| Formula | Symmetry | System | Functional | Result |
|---|---|---|---|---|
| Pd4Pt3In | C2/m | interstitial H | r2SCAN | binding energy of an extra hydrogen atom to the host lattice -0.06 eV; volume occupied by a single inserted H atom 2.8 Å³; change in total magnetization of the cell upon insertion of one H atom 0.00 μ_B |
| Y3Ni13Ru2 | Cmmm | interstitial H | r2SCAN | binding energy of an extra hydrogen atom to the host lattice 0.06 eV; volume occupied by a single inserted H atom 2.4 Å³; change in total magnetization of the cell upon insertion of one H atom -0.55 μ_B; drop in the cell's total magnetization with one H atom added 0.55 μ_B |